Computed values

Task: estimate the r2SCAN+rVV10 result for the Cu2CdGeTe2Se2 (011) surface in Fmm2.
Answer: surface energy γ 0.52 J m⁻²

Q: What does HSE06 give for Ag2CdSnTe2Se2 in P1?
A: The computed minimum direct energy gap is 0.82 eV.

Q: What does HSE06 give for Ba4BiAsO in I4mm?
A: The computed minimum direct energy gap is 1.12 eV.

Task: estimate the r2SCAN+DMFT at 600 K with a fixed double counting result for SrMnSb2 in P4/nmm (remark: with mostly assumed scattering, and sensitive to the k-mesh).
Answer: DMFT-calculated S²/ρ in the PM phase at 600 K 4.3 μW/(cm K²)

Q: What does r2SCAN give for Cs2SiAs2 in Ibam?
A: The density ρ is 4.08 g/cm^3, the decomposition energy ΔEd (compound minus competing phases) is -99 meV/atom and the cohesion energy is 2.96 eV/atom.

Task: estimate the r2SCAN result for the (201) surface of Sc4AsTe3 in Cmmm.
Answer: workfunction 3.39 eV

Task: estimate the linear response in r2SCAN result for Y6Ga2N in Fm-3m.
Answer: electron-phonon coupling constant 0.491

Q: What does r2SCAN give for PdAg3 in I4/mmm?
A: The density ρ is 10.76 g/cm^3, the decomposition energy ΔEd (compound minus competing phases) is 0 meV/atom, the cohesion energy is 3.25 eV/atom and the density of states at the Fermi level is 0.26 per eV per atom.

Q: What does r2SCAN+rVV10 with independent particles and HSE06's gap, at 589 nm give for rhombohedral iron trifluoride (gap: HSE06, wavelength: 589, thickness: 500)?
A: The n at 589 nm (for ħω < direct Eg) is 1.65 and the double refraction at 589 nm (if that is longer than the direct-gap wavelength) is 0.021.

Q: What does r2SCAN, for the best-conducting or the mean polarisation give for La5IrIn2 in Pbam (remark: above a zero of ε1 at 0.28 eV that is too damped to count)?
A: The lowest plasmon energy for the most conductive or the average polarisation is 11.76 eV.

Q: What does r2SCAN give for PbFCl-type NdSeF?
A: The incompressibility is 95 GPa.

Q: What does Boltzmann equation in r2SCAN give for Cu2SiO3 in Cmc21?
A: The relative coherence contribution to the lattice thermal conductivity at 300 K (BTE, r2SCAN) is 9.49 %, the ratio of largest to smallest principal lattice thermal conductivity at 300 K from the phonon Boltzmann equation at the r²SCAN level is 1.70, the r2SCAN BTE phonon thermal conductivity κph in the direction of poorest heat conduction at 300 K is 2.82 W/(m·K), the mean ratio of phonon line width to phonon frequency at 300 K (DFT-BTE, r2SCAN) is 2.82 %, the mean κ_lat at T = 300 K obtained by solving the phonon Boltzmann equation with r2SCAN force constants is 3.73 W/(m·K) and the r2SCAN orientationally averaged lattice thermal conductivity κ_lat for 20 nm grains at 300 K is 2.57 W/(m·K).

Q: What does r2SCAN give for Ca6Sn2NF in Fm-3m?
A: The density ρ is 3.63 g/cm^3, the decomposition energy ΔEd (compound minus competing phases) is -46 meV/atom and the cohesion energy is 3.91 eV/atom.

Task: estimate the r2SCAN+rVV10 result for SnSiTe3 in C2/m.
Answer: G-modulus 13 GPa and Young's modulus E 33 GPa

Q: What does r2SCAN give for hexagonal Pd2Ge in P-62m?
A: The majority-minus-minority spin polarisation of the current is 0.00 %, the lowest plasma frequency ωp along any direction is 4.53 eV, the ħω_p (largest principal component) is 5.25 eV, the product of bulk resistivity and electron mean free path is 17.5 10⁻¹⁶ Ω m², the best-axis ρλ product is 14.4 10⁻¹⁶ Ω m² and the ρλ along the worst axis is 19.7 10⁻¹⁶ Ω m².

Q: What does r2SCAN give for RbPd2Tl9 in P6/mmm?
A: The density ρ is 10.12 g/cm^3, the decomposition energy ΔEd (compound minus competing phases) is 3 meV/atom, the cohesion energy is 2.43 eV/atom and the density of states at the Fermi level is 0.35 per eV per atom.

Task: estimate the r2SCAN result for the (111) surface of USi3 in Pm-3m.
Answer: workfunction 3.83 eV

Q: What does r2SCAN give for calcite-type zinc carbonate?
A: The lattice contribution to the thermal conductivity at 300 K, maximized over direction (Boltzmann equation, r2SCAN functional) is 5.47 W/(m·K).

Q: What does r2SCAN give for Zr5CdPb3 in P63/mcm?
A: The density ρ is 9.66 g/cm^3, the decomposition energy ΔEd (compound minus competing phases) is -10 meV/atom, the cohesion energy is 4.57 eV/atom and the density of states at the Fermi level is 0.66 per eV per atom.

Q: What does r2SCAN give for CaTi3Bi4 in Fmmm?
A: The mean atomic volume is 24.4 Å^3/atom.

Q: What does Meep, on r2SCAN give for CaMg2NiGe3 in C2/m?
A: The contrast of the reticle's dense line/space pattern is 92.9 % and the mask-induced best-focus difference between two pitches is 12.9 nm.

Q: What does Boltzmann equation in r2SCAN+rVV10, with Zn's mass set to 112.4 give for MgZn3Se4 in P-43m (temperature: 300, mass of: Zn, mass: 112.4)?
A: The r2SCAN Boltzmann-transport lattice thermal conductivity κ_lat at 300 K, averaged over x, y and z, with the mass of one element artificially changed is 8.87 W/(m·K), the phonon thermal conductivity κph in the highest-κ direction at 300 K, from the Boltzmann equation with r2SCAN and a modified mass for one element is 8.87 W/(m·K), the minimum over directions of the lattice thermal conductivity κl at 300 K from r2SCAN Boltzmann transport with mass substitution on one element is 8.87 W/(m·K), the ratio of κph along the most conductive direction to that along the least conductive at 300 K with one element assigned a different mass (Boltzmann transport, r²SCAN meta-GGA) is 1.00, the orientationally averaged lattice thermal conductivity κl at 300 K with monoisotopic elements and mass substitution on one species (Peierls–Boltzmann equation, r2SCAN) is 9.22 W/(m·K) and the mean phonon Γ/ω at 300 K (r2SCAN BTE, atomic mass of one species altered) is 1.20 %.

Task: estimate the HSEsol result for BiScO4 in P2/c.
Answer: net spin moment 0.00 μB/atom

Task: estimate the r2SCAN, of the electrons alone, at long wavelengths result for gallium(III) arsenide.
Answer: optical anisotropy Δn 0.000 and refr. index 3.412
Experimentally, it has a refractive index of 3.3 (298 K).